{"formula": "Al3PAs2", "sg": "I-4m2", "case": "Zn substituting for Al (next to 2 As and 2 P), 1 in 15", "xc": "HSE06 hybrid DFT", "remark": "doubtful: it includes the strain energy of another functional's geometry", "energy of substitution [eV]": 1.86}
{"formula": "ordered In0.875Ga0.125Te", "sg": "C2", "case": "In-site Cd (site 5 of 5), 1 in every 14 substituted", "xc": "DFT-LDA", "remark": "doubtful: it includes the strain energy of another functional's geometry", "energy of substitution [eV]": 0.03}
{"formula": "SiC2N4", "sg": "Pn-3m", "case": "Si-site Ag, 1 in every 4 substituted", "xc": "BLYP", "remark": "doubtful: it includes the strain energy of another functional's geometry", "energy of substitution [eV]": 7.59}
{"formula": "In3SeF7", "case": "F-site Br (site 1 of 3) in a sheet, 1 in every 21 substituted", "xc": "HSE06 hybrid DFT", "energy of substitution [eV]": 1.69}
{"formula": "ZnTa2N4 (zinc tantalum nitride)", "sg": "I4_1/amd", "case": "Zn-site Ga, 1 in every 4 substituted", "xc": "OFR2", "remark": "doubtful: it includes the strain energy of another functional's geometry", "energy of substitution [eV]": -0.55}
{"formula": "Al4Zr8CN3", "sg": "P-3m1", "case": "N-site P (site 2 of 2), 1 in every 9 substituted", "xc": "DFT-LDA", "remark": "doubtful: it includes the strain energy of another functional's geometry", "energy of substitution [eV]": 2.73}
{"formula": "ScFe2SnO6 (scandium iron tin oxide)", "sg": "R3", "case": "Sn-site Bi, 1 in every 4 substituted", "xc": "r2SCAN+rVV10", "remark": "doubtful: it includes the strain energy of another functional's geometry", "energy of substitution [eV]": 1.25}
{"formula": "Sr2As (strontium arsenide)", "sg": "I4/mmm", "case": "As-site P, 1 in every 10 substituted", "xc": "PET-OMat-S (machine-learned potential)", "energy of substitution [eV]": 0.23}
{"formula": "Sr3Ni4Sb4", "sg": "I-42m", "case": "Ca substituting for Sr, 1 in 9", "xc": "optB88-vdW", "remark": "doubtful: it includes the strain energy of another functional's geometry", "energy of substitution [eV]": 0.04}
{"formula": "AgCrTiS4 (silver chromium titanium sulfide)", "sg": "P2/m", "case": "Cr-site Ni, 1 in every 4 substituted", "xc": "DFT (PBEsol)", "energy of substitution [eV]": 1.28}
{"formula": "In4BSb5", "sg": "Cm", "case": "Cd substituting for In (site 1 of 2), 1 in 12", "xc": "r2SCAN+rVV10", "energy of substitution [eV]": 0.47}
{"formula": "ordered Hf1.5Zr0.5N", "sg": "C2/m", "case": "N-site C (next to 4 Hf and 2 Zr), 1 in every 12 substituted", "xc": "SOGGA", "remark": "doubtful: it includes the strain energy of another functional's geometry", "energy of substitution [eV]": 2.11}
{"formula": "intermetallic CaAgBi", "sg": "Cmc2_1", "case": "Ag-site Cd, 1 in every 8 substituted", "xc": "HSE06 hybrid DFT", "remark": "doubtful: it includes the strain energy of another functional's geometry", "energy of substitution [eV]": 0.81}
{"formula": "AgCu2AlS4 (silver copper aluminum sulfide)", "sg": "I-42m", "case": "Al-site Cd, 1 in every 4 substituted", "xc": "PET-OMat-S (machine-learned potential)", "energy of substitution [eV]": 2.16}
{"formula": "AlTa2C MAX phase", "sg": "P6_3/mmc", "case": "Al-site Hg, 1 in every 8 substituted", "xc": "optPBE-vdW", "remark": "doubtful: it includes the strain energy of another functional's geometry", "energy of substitution [eV]": 1.31}
{"formula": "ZnBF5", "sg": "C2/c", "case": "Zn-site Bi, 1 in every 4 substituted", "xc": "DFT (PBEsol)", "energy of substitution [eV]": 1.88}